Computed values

HfO2 (Pca21, #29), complex of a magnesium-on-hafnium substitution and a tantalum-on-hafnium substitution, charge -2, spin 1/2, about C1 symmetry, nucleus: O with 1 Ta at 2.03 Å and 2 Hf at 2.11 to 2.15 Å, 2.03 Å from the atom with the most spin | r²SCAN on HSE06 geometries (remark: the electron may be partly the host's own; in a test radical the isotropic part was over 25% off the all-electron value) | ¹⁷O isotropic hyperfine coupling constant: -1.11 MHz | ¹⁷O dipolar hyperfine coupling T (A∥ = a_iso + 2T): -4.04 MHz
monoclinic ZrO2, complex of a carbon-on-oxygen substitution and a strontium-on-zirconium substitution, charge +1, spin 1/2, on the O site with 3 Zr at a mean 2.09 Å, about C1 symmetry, nucleus: O with 1 C at 1.44 Å and 4 Zr at 2.24 to 2.71 Å, 1.44 Å from the atom with the most spin | HSE06 (remark: this charge is never the stable one) | ¹⁷O isotropic hyperfine coupling constant: -6.08 MHz | ¹⁷O dipolar hyperfine coupling T (A∥ = a_iso + 2T): -8.65 MHz | oxygen-17 quadrupole coupling constant (QCC): -6.47 MHz | EFG asymmetry parameter η: 0.37 | atomic spin population (Voronoi partitioning): 0.061 electrons | integrated s spin density inside the atomic PAW sphere: 0.001 electrons
rutile GeO2 (P42/mnm, #136), ruthenium-on-germanium substitution, charge +1, spin 3/2, about D2h symmetry, nucleus: O with 2 Ge at 1.89 Å and 1 Ru at 1.94 Å, 1.94 Å from the atom with the most spin, mean of 2 alike | DD-PBE0 on HSE06 geometries | ¹⁷O isotropic hyperfine coupling constant: -1.04 MHz | ¹⁷O dipolar hyperfine coupling T (A∥ = a_iso + 2T): -3.98 MHz | oxygen-17 quadrupole coupling constant (QCC): 7.22 MHz | atomic spin population (Voronoi partitioning): 0.086 electrons
ordered Hf0.5Zr0.5O2 (Pc, #7), rhodium-on-hafnium substitution, polar orthorhombic phase, Hf and Zr in alternate (001) planes, charge 0, spin 1/2, about C1 symmetry, nucleus: O with 1 Hf at 2.02 Å and 2 Zr at 2.02 to 2.13 Å, 2.81 Å from the atom with the most spin | r²SCAN on HSE06 geometries (remark: in a test radical the isotropic part was over 25% off the all-electron value) | ¹⁷O isotropic hyperfine coupling constant: -7.57 MHz | ¹⁷O dipolar hyperfine coupling T (A∥ = a_iso + 2T): -2.82 MHz
C-type Y2O3, complex of a nitrogen-on-oxygen substitution and a nitrogen-on-oxygen substitution, charge -1, spin 1/2, about C2 symmetry, nucleus: O with 4 Y at 2.25 to 2.32 Å, 2.99 Å from the atom with the most spin, mean of 2 alike | r²SCAN on HSE06 geometries (remark: this charge is never the stable one; in a test radical the isotropic part was over 25% off the all-electron value) | ¹⁷O isotropic hyperfine coupling constant: -1.72 MHz | ¹⁷O dipolar hyperfine coupling T (A∥ = a_iso + 2T): -1.36 MHz
alpha-Al2O3, complex of a hafnium-on-aluminum substitution and an aluminum monovacancy, charge 0, spin 1, about C1 symmetry, nucleus: O with 4 Al at 1.85 to 2.08 Å, 2.29 Å from the atom with the most spin | PBEsol on HSE06 geometries | ¹⁷O isotropic hyperfine coupling constant: -12.1 MHz | ¹⁷O dipolar hyperfine coupling T (A∥ = a_iso + 2T): -12.8 MHz | oxygen-17 quadrupole coupling constant (QCC): 3.35 MHz | atomic spin population (Voronoi partitioning): 0.156 electrons
β-Ga2O3, strontium-on-gallium substitution, charge 0, spin 1/2, on the Ga site with 6 O at a mean 2.00 Å, about C1 symmetry, nucleus: O with 3 Ga at 1.86 to 2.05 Å, 2.38 Å from the atom with the most spin | PBEsol on HSE06 geometries (remark: a lower, rearranged state exists) | ¹⁷O isotropic hyperfine coupling constant: -44.5 MHz | ¹⁷O dipolar hyperfine coupling T (A∥ = a_iso + 2T): -48.7 MHz | oxygen-17 quadrupole coupling constant (QCC): 2.75 MHz | atomic spin population (Voronoi partitioning): 0.313 electrons
cubic In2O3, complex of a tin-on-indium substitution and an oxygen interstitial, charge 0, spin 1/2, on the In site with 6 O at a mean 2.19 Å, about C1 symmetry, nucleus: O with 1 Sn at 2.08 Å, 2 In at 2.09 to 2.16 Å and 1 O at 2.14 Å, 2.14 Å from the atom with the most spin | DD-PBE0 on HSE06 geometries (remark: this charge is never the stable one) | ¹⁷O isotropic hyperfine coupling constant: -73.3 MHz | ¹⁷O dipolar hyperfine coupling T (A∥ = a_iso + 2T): -59.8 MHz | oxygen-17 quadrupole coupling constant (QCC): -3.88 MHz | atomic spin population (Voronoi partitioning): 0.357 electrons
low quartz (SiO2), complex of a boron-on-silicon substitution and sodium in an interstitial position, charge -1, spin 1/2, about C1 symmetry, nucleus: O with 2 Si at 1.60 to 1.75 Å and 1 Na at 2.23 Å, 1.75 Å from the atom with the most spin | HSE06 (remark: this charge is never the stable one) | ¹⁷O isotropic hyperfine coupling constant: -165 MHz | ¹⁷O dipolar hyperfine coupling T (A∥ = a_iso + 2T): -15.3 MHz | oxygen-17 quadrupole coupling constant (QCC): -4.75 MHz | EFG asymmetry parameter η: 0.51 | atomic spin population (Voronoi partitioning): 0.128 electrons | integrated s spin density inside the atomic PAW sphere: 0.018 electrons
4H-SiC (P63mc), O on C's site next to S on C's site, 4H polytype, charge +1, spin 1/2, on the hexagonal site of C and the hexagonal site of C, about C1 symmetry, nucleus: O with 3 Si at 1.77 to 1.87 Å, part of the defect, 1.81 Å from the atom with the most spin | r²SCAN on HSE06 geometries (remark: probably depends on the cell's size; sensitive to the k-mesh; in a test radical the isotropic part was over 25% off the all-electron value) | ¹⁷O isotropic hyperfine coupling constant: -94.1 MHz | ¹⁷O dipolar hyperfine coupling T (A∥ = a_iso + 2T): -1.57 MHz
B1 MgO, complex of a titanium-on-magnesium substitution and an oxygen monovacancy, charge +1, spin 1/2, about C2v symmetry, nucleus: O with 6 Mg at 2.09 to 2.11 Å, 4.67 Å from the atom with the most spin, mean of 2 alike | r²SCAN on HSE06 geometries (remark: in a test radical the isotropic part was over 25% off the all-electron value) | ¹⁷O isotropic hyperfine coupling constant: 2.76 MHz | ¹⁷O dipolar hyperfine coupling T (A∥ = a_iso + 2T): 0.23 MHz
A-La2O3, complex of a germanium-on-lanthanum substitution and a silicon-on-lanthanum substitution, charge -1, spin 1/2, about C1 symmetry, nucleus: O with 3 La at 2.24 to 2.32 Å, 3.15 Å from the atom with the most spin | HSE06 (remark: this charge is never the stable one) | ¹⁷O isotropic hyperfine coupling constant: -12.5 MHz | ¹⁷O dipolar hyperfine coupling T (A∥ = a_iso + 2T): -2.22 MHz | oxygen-17 quadrupole coupling constant (QCC): 1.04 MHz | EFG asymmetry parameter η: 0.60 | atomic spin population (Voronoi partitioning): 0.025 electrons | integrated s spin density inside the atomic PAW sphere: 0.001 electrons
wurtzite ZnO (P63mc, #186), complex of a sodium-on-zinc substitution and a sodium-on-zinc substitution, charge -1, spin 1/2, about Cs symmetry, nucleus: O with 2 Zn at 1.98 Å and 2 Na at 2.25 to 2.27 Å, with the most spin | r²SCAN on HSE06 geometries (remark: in a test radical the isotropic part was over 25% off the all-electron value) | ¹⁷O isotropic hyperfine coupling constant: -55.9 MHz | ¹⁷O dipolar hyperfine coupling T (A∥ = a_iso + 2T): -73.3 MHz
anatase TiO2 (I41/amd), Al on Ti's site next to interstitial H, charge +1, spin 1/2, about Cs symmetry, nucleus: O with 1 Al at 1.92 Å and 2 Ti at 1.92 to 1.97 Å, 2.63 Å from the atom with the most spin, mean of 2 alike | PBEsol on HSE06 geometries (remark: a lower, rearranged state exists) | ¹⁷O isotropic hyperfine coupling constant: -8.26 MHz | ¹⁷O dipolar hyperfine coupling T (A∥ = a_iso + 2T): -11.3 MHz | oxygen-17 quadrupole coupling constant (QCC): -1.41 MHz | atomic spin population (Voronoi partitioning): 0.072 electrons